Computed values

| Compound | Space group | Method | Result |
|---|---|---|---|
| ordered In0.5Al0.5F2 | P4/mbm, No. 127 | r2SCAN+rVV10 | calculated least direct gap 3.37 eV |
| SiAs2O5 | Cmc21 | HSE | calculated least direct gap 5.84 eV; calculated band gap with spin-orbit coupling 5.61 eV |
| CsZr2N3 | I4/mmm | HSE | calculated least direct gap 1.90 eV |
| Sb2Te3 | P2_1/c, No. 14 | r2SCAN+rVV10 | calculated least direct gap 0.64 eV |
| BaCdTe2 | I4/mcm, No. 140 | r2SCAN+rVV10 | calculated least direct gap 1.56 eV |
| (COS)3(CO2)14 | P1, No. 1 | HSE | calculated least direct gap 6.15 eV |
| Na2Ca4(O2)5 | P21/c | HSE | calculated least direct gap 4.67 eV |
| Ag2BiCuAl4O12 | P-1, No. 2 | HSE | calculated least direct gap 1.89 eV |